compound	case	functional	remark	result
N_O-H complex near the amorphous Al₂O₃/bixbyite In₂O₃(001) interface	7.2 Å into the bixbyite In2O3 from interface 1	HISS	one site in one model; the passivant doesn't stay bonded at the defect; not checked against measurements	binding energy (positive if bound) relative to a free H atom (charge +2 before and after) 3.20 eV; binding energy (positive if bound) relative to a free H atom (charge +1 before and after) 3.93 eV
Si dangling bond (backed by two O and one Si) with added H near the interface of SiO2 on Si(001) (model 2)	0.9 Å into the amorphous SiO2 from interface 1	HISS	one site in one model; a nearby site is lower; a lower state of another sort isn't counted; a lower structure may be missing; the same calculation in HSE06 missed its lab check	binding energy (positive if bound) relative to a free H atom (charge 0 before and after) 3.81 eV
oxygen vacancy with incorporated hydrogen near the interface of amorphous SiO₂ on amorphous InGaZnO₄, model 2	3.2 Å into the amorphous InGaZnO4 from interface 1	r²SCAN	one site in one model; includes a wider rearrangement of the stack; not checked against measurements	binding energy (positive if bound) relative to a free H atom (charge +1 before and after) 4.16 eV
V_O–H complex near the a-Al₂O₃/a-InGaZnO₄ interface	6.4 Å into the amorphous InGaZnO4 from interface 1	HISS	one site in one model; the defect moves or rebonds away from this site; a lower structure may be missing; the passivant doesn't stay bonded at the defect; includes a wider rearrangement of the stack; not checked against measurements	binding energy (positive if bound) relative to a free H atom (Fermi level at the VBM of amorphous InGaZnO4) 6.38 eV; binding energy (positive if bound) relative to a free H atom (Fermi level at mid-gap of amorphous InGaZnO4) 4.60 eV
V_In–H complex near the a-HfO₂/a-In₃GaZn₂O₈ interface	3.2 Å into the amorphous In3GaZn2O8 from interface 1	r²SCAN	one site in one model; includes a wider rearrangement of the stack; a broken-symmetry spin state; not checked against measurements	binding energy (positive if bound) relative to a free H atom (charge +2 before and after) 4.70 eV
V_O–H complex near the a-HfO₂/a-InGa₃Zn₂O₈ interface	0.7 Å into the amorphous InGa3Zn2O8 from interface 1	r²SCAN	one site in one model; a nearby site is lower; a lower state of another sort isn't counted; a lower structure may be missing; the passivant doesn't stay bonded at the defect; its depth differs with its charge; not checked against measurements	binding energy (positive if bound) relative to a free H atom (Fermi level at the VBM of amorphous InGa3Zn2O8) 5.02 eV; binding energy (positive if bound) relative to a free H atom (Fermi level at mid-gap of amorphous InGa3Zn2O8) 4.17 eV; binding energy (positive if bound) relative to a free H atom (Fermi level at the CBM of amorphous InGa3Zn2O8) 3.32 eV
V_In–H complex near the a-Al₂O₃/a-In₃GaZn₂O₈ interface	2.3 Å into the amorphous In3GaZn2O8 from interface 1	HISS	one site in one model; includes a wider rearrangement of the stack; the passivant doesn't stay bonded at the defect; its depth differs with its charge; not checked against measurements	binding energy (positive if bound) relative to a free H atom (Fermi level at the VBM of amorphous In3GaZn2O8) 5.46 eV
Ge on Zn's site with added H near the interface of amorphous HfO2 on amorphous InGaZn4O7	2.3 Å into the amorphous InGaZn4O7 from interface 1	HISS	one site in one model; not checked against measurements	binding energy (positive if bound) relative to a free H atom (Fermi level at the VBM of amorphous InGaZn4O7) 6.03 eV; binding energy (positive if bound) relative to a free H atom (Fermi level at mid-gap of amorphous InGaZn4O7) 4.33 eV; binding energy (positive if bound) relative to a free H atom (Fermi level at the CBM of amorphous InGaZn4O7) 2.63 eV
tin on the zinc site with added hydrogen near the interface of a-Al₂O₃ on a-InGaZn₄O₇	2.3 Å into the amorphous InGaZn4O7 from interface 1	HISS	one site in one model; not checked against measurements	binding energy (positive if bound) relative to a free H atom (charge +2 before and after) 1.51 eV; binding energy (positive if bound) relative to a free H atom (Fermi level at the VBM of amorphous InGaZn4O7) 5.15 eV; binding energy (positive if bound) relative to a free H atom (Fermi level at mid-gap of amorphous InGaZn4O7) 3.46 eV; binding energy (positive if bound) relative to a free H atom (Fermi level at the CBM of amorphous InGaZn4O7) 2.23 eV
extra H atom at the dangling bond of a Si atom bound to three C atoms near the interface in model 2 of SiO₂ on the (0001) and (000-1) faces of 4H-SiC	0.8 Å into the 4H-SiC from interface 1, the Si face, (0001), of 4H-SiC against SiO2	HISS	one site in one model; a lower structure may be missing; the same calculation in HSE06 missed its lab check	binding energy (positive if bound) relative to a free H atom (charge 0 before and after) 3.83 eV; binding energy (positive if bound) relative to a free H atom (Fermi level at the VBM of 4H-SiC) 1.76 eV; binding energy (positive if bound) relative to a free H atom (Fermi level at mid-gap of 4H-SiC) 3.60 eV; binding energy (positive if bound) relative to a free H atom (Fermi level at the CBM of 4H-SiC) 3.59 eV
N dangling bond (backed by two Si) with added H near the interface of SiO2 on Si3N4	5.1 Å into the amorphous Si3N4 from interface 1	HSE	one site in one model; a lower structure may be missing; not checked against measurements	binding energy (positive if bound) relative to a free H atom (charge 0 before and after) 4.76 eV; binding energy (positive if bound) relative to a free H atom (Fermi level at the VBM of amorphous Si3N4) 4.76 eV; binding energy (positive if bound) relative to a free H atom (Fermi level at mid-gap of amorphous Si3N4) 3.81 eV; binding energy (positive if bound) relative to a free H atom (Fermi level at the CBM of amorphous Si3N4) 0.62 eV
tin on the gallium site with added hydrogen near the interface of a-Al₂O₃ on a-InGa₃Zn₂O₈	6.3 Å into the amorphous InGa3Zn2O8 from interface 1	HSE	one site in one model; not checked against measurements	binding energy (positive if bound) relative to a free H atom (charge +1 before and after) 1.15 eV